Calculated properties

Crystal & Symmetry & System & Functional & Formation energy [eV per atom] & experimental value \\
\hline
MgZrSe3 & P21/m & - & r2SCAN+rVV10 & -1.5 & - \\
strontium magnesium oxide Sr₂Mg₃O₅ & C2/m, #12 & - & r²SCAN & -2.9 & - \\
strontium cobalt molybdenum nitride SrCoMoN₃ & C2/m, #12 & - & r²SCAN & -0.5 & - \\
CuIn2Si2N5 & R-3m & - & r²SCAN & -0.3 & - \\
CrIrPt2 & P4/mmm & - & r²SCAN & -0.2 & - \\
Cu2 Hg2 Se5 Si1 & P2₁, #4 & - & r2SCAN+rVV10 & -0.3 & - \\
CrRuTe3 & C2/m & - & r2SCAN+rVV10 & -0.3 & - \\
RuO(NO3)2 & P21/c & - & r2SCAN+rVV10 & -0.5 & - \\
rhodium(III) oxide(II) & - & spin-restricted & r2SCAN+rVV10 & -0.9 & Rh2O3 (phase not stated): formation enthalpy = -383 kJ/mol (298 K) \\
strontium vanadium oxide Sr₃V₅O₁₂ & Ia3̄d, #230 & - & r2SCAN+U & -2.8 & - \\
LiB3C3N2 & Pnma & - & SCAN & -0.7 & - \\
LaYIn₄ intermetallic & Pmma, #51 & - & r²SCAN & -0.6 & - \\
aluminum titanate (Al₂TiO₅) & Pnna, #52 & - & r²SCAN & -3.2 & Al2TiO5 (Cmcm): formation enthalpy = -2625.5 kJ/mol (298 K) \\
MoRh₂Cu intermetallic & C2/m, #12 & - & r²SCAN & -0.1 & - \\
lanthanum yttrium iridium oxide LaYIrO₅ & Cm, #8 & - & r²SCAN & -2.6 & - \\
F10 H1 N3 O16 P2 Zr4 & P1, #1 & - & r²SCAN & -2.4 & - \\
Co4 In2 Pd2 Sc3 Sn1 & Immm, #71 & - & r²SCAN & -0.5 & - \\
BaWC2 & Cmce & - & r2SCAN+rVV10 & 0.1 & - \\
Bi1 Cr1 Ge1 O5 & Pbam, #55 & - & r2SCAN+U & -1.9 & - \\
magnesium copper antimonide MgCu₄Sb & F4̄3m, #216 & - & r²SCAN & 0.0 & - \\
Ca1 Cd3 Na4 O10 Zr2 & P1̄, #2 & - & HSE & -2.2 & - \\
cesium lithium telluride CsLi₅Te₃ & P4₂/mnm, #136 & spin-restricted & HSEsol & -1.1 & - \\
Ni2Bi & Cmcm & - & r2SCAN+rVV10 & 0.1 & - \\
SbI3F6 & C2 & - & optB86b-vdW & -1.5 & - \\